Simulation summary

Ga$_2$Te$_2$S in Imm2, orthorhombic was studied in r2SCAN+rVV10 and r2SCAN, where its largest longitudinal e equals 0.28 C/m², its largest longitudinal d equals 6.3 pC/N, its largest shear d equals 14.6 pC/N, its size of hydrostatic d equals 4.0 pC/N, its largest longitudinal g equals 68.8 mV m/N and its largest thickness coupling k2 equals 1.2 %. W2B in I4/mcm was studied in r²SCAN (remark: has imaginary modes), where its most imaginary phonon frequency equals -74 cm-1 and its highest phonon frequency equals 589 cm-1. Within r2SCAN+rVV10, CsErS$_2$ in R$\bar{3}$m, rhombohedral is found to have a volume of 27.9 Å³/atom. Holes in CaS2O7 in P-1 was studied in r2SCAN+SOC (remark: The holes are so heavy that they may hop rather than move in bands, which the calculation assumes), where its Seebeck coefficient at 600 K (doping 1e+18 per cm³) equals 814 μV/K, its Seebeck coefficient at 600 K (doping 1e+19 per cm³) equals 616 μV/K, its Seebeck coefficient at 600 K (doping 1e+20 per cm³) equals 418 μV/K and its Seebeck coefficient at 600 K (doping 1e+21 per cm³) equals 220 μV/K. Within r²SCAN, Ba$_2$V$_2$Te$_2$O$_{11}$ in P2$_1$/m, monoclinic is found to have a highest polar longitudinal frequency of 993 cm-1. Within HSE06+SOC, electrons in GaAl3N4 in P-43m is found to have a highest power factor over relaxation time (300 K) of 8.5 ×10¹⁰ W/(m K² s), a highest power factor over relaxation time (600 K) of 24 ×10¹⁰ W/(m K² s) and a highest power factor over relaxation time (900 K) of 47 ×10¹⁰ W/(m K² s). Within r2SCAN+rVV10, RbAgThSe$_3$ in Cmcm, orthorhombic (at a temperature of 300 K) is found to have a lattice thermal conductivity of 1.6 W/(m K), an isotopically pure lattice thermal conductivity of 1.6 W/(m K), a lattice thermal conductivity in 100 nm grains of 1.2 W/(m K), a lattice thermal diffusivity of 1.1 mm²/s, an isochoric heat capacity of 1.37 MJ/(m³ K) and a heat capacity weighted anharmonic linewidth percent of frequency of 2.3. RbLaMo$_2$O$_8$ in P4/nnc, tetragonal was studied in r²SCAN, where its static dielectric constant equals 9.9.